{"formula": "AlN", "case": "Al-site Zn neighboring a missing N atom, charge +1, spin 1/2, about Cs symmetry, nucleus: Al with 4 N at 1.84 to 1.90 Å, 3.14 Å from the atom with the most spin", "xc": "PBEsol on HSE06 geometries", "remark": "the isotropic part lacks core polarization", "a_iso(²⁷Al) [MHz]": 9.54, "²⁷Al anisotropic hyperfine constant b (A∥ = a + 2b) [MHz]": 0.43}
{"formula": "alpha-Al₂O₃", "sg": "R3̄c, rhombohedral", "case": "Al-site Ca neighboring O-site N, charge +1, spin 1/2, about C1 symmetry, nucleus: Al with 4 O at 1.75 to 2.13 Å and 1 N at 1.88 Å, 1.88 Å from the atom with the most spin", "xc": "PBEsol on HSE06 geometries", "remark": "this charge is never the stable one; the isotropic part lacks core polarization", "a_iso(²⁷Al) [MHz]": -0.07, "²⁷Al anisotropic hyperfine constant b (A∥ = a + 2b) [MHz]": 2.16}